Formula; Symmetry; System; Functional; Remark; Result; measured
Ba5Nb4O15; P-3m1; Pd substituting for Nb (3-fold site), 1 in 4; r²SCAN; -; "calculated width of the largest electronic gap close to EF 1.558 eV; calculated ε(lowest unoccupied) − ε(highest occupied) 0.000 eV"; undoped Ba5Nb4O15 (layered perovskite, P-3m1): band gap 3.85 eV
Hg4Au3AgSe4; P-1; -; GGA-PBEsol; doubtful: the gap is so narrow that the bands may be inverted; electron effective mass 0.16 m_e; -
CoPt3; Pm-3m; -; HSE; -; calculated Eg 0.0 eV; -
Co3Si(100) surface; Pmmn; 7.9-Å-thick slab; HSE; -; calculated Eg 0.0 eV; bulk Co3Si (phase not stated): band gap 0 eV (metallic, no gap)